Within DFT-LDA, Co$_{6}$FeGe in P-6m2 is found to have a net spin moment of 1.1 μ_B/atom.